Sc$_{3}$Rh$_{3}$Ga$_{8}$ (No. 71) | r²SCAN | electron occupation of the 3d subshell per scandium atom 1.8 | mean energy of the filled scandium 3d states measured from the Fermi level -1.97 eV | electron occupation of the 4d subshell per rhodium atom 8.4 | mean energy of the filled rhodium 4d states measured from the Fermi level -2.75 eV | electron occupation of the 4s subshell per gallium atom 1.0 | mean energy of the filled gallium 4s states measured from the Fermi level -7.07 eV
PdAuSi (No. 216) | r²SCAN | electron occupation of the 4d subshell per palladium atom 9.3 | mean energy of the filled palladium 4d states measured from the Fermi level -3.62 eV | electron occupation of the 5d subshell per gold atom 9.6 | mean energy of the filled gold 5d states measured from the Fermi level -5.62 eV | electron occupation of the 3p subshell per silicon atom 3.0 | mean energy of the filled silicon 3p states measured from the Fermi level -4.58 eV